DFT results

hybrid DFT (HSE06) run on cubic InP (F-43m), In on the P site, charge +2, spin 1, about C3v symmetry, nucleus: In with 3 P at 2.52 to 2.55 Å and 1 In at 2.85 Å, 2.85 Å from the atom with the most spin, mean of 3 alike (remark: the ground state is unsure; the isotropic part lacks core polarization) finished: principal ¹¹⁵In hyperfine value (smallest in size) = 14.2 MHz, principal ¹¹⁵In hyperfine value (middle in size) = 14.5 MHz, principal ¹¹⁵In hyperfine value (largest in size) = 150 MHz
hybrid DFT (HSE06) run on cubic In2O3, pair made of Si substituting for In and Mg substituting for In, charge +1, spin 1/2, on the In site with 6 O at a mean 2.18 Å and the In site with 6 O at a mean 2.19 Å, about C1 symmetry, nucleus: In with 6 O at 2.12 to 2.29 Å, 2.24 Å from the atom with the most spin (remark: a lower, rearranged state exists; the isotropic part lacks core polarization) finished: principal ¹¹⁵In hyperfine value (smallest in size) = -61.5 MHz, principal ¹¹⁵In hyperfine value (middle in size) = -62.2 MHz, principal ¹¹⁵In hyperfine value (largest in size) = -69.6 MHz
hybrid DFT (HSE06) run on wurtzite GaN (P63mc), In on Ga's site next to interstitial F, charge 0, spin 1/2, about C1 symmetry, nucleus: In with 4 N at 2.12 to 2.14 Å, part of the defect, 3.44 Å from the atom with the most spin (remark: this charge is never the stable one; the isotropic part lacks core polarization) finished: principal ¹¹⁵In hyperfine value (smallest in size) = -0.64 MHz, principal ¹¹⁵In hyperfine value (middle in size) = -1.66 MHz, principal ¹¹⁵In hyperfine value (largest in size) = -1.69 MHz
hybrid DFT (HSE06) run on monoclinic HfO2 (P21/c), pair made of Ta substituting for Hf and In substituting for Hf, charge +1, spin 1/2, about C1 symmetry, nucleus: In with 7 O at 2.11 to 2.37 Å, part of the defect, 2.2 Å from the atom with the most spin (remark: the isotropic part lacks core polarization) finished: principal ¹¹⁵In hyperfine value (smallest in size) = -65.1 MHz, principal ¹¹⁵In hyperfine value (middle in size) = -66.5 MHz, principal ¹¹⁵In hyperfine value (largest in size) = -70.9 MHz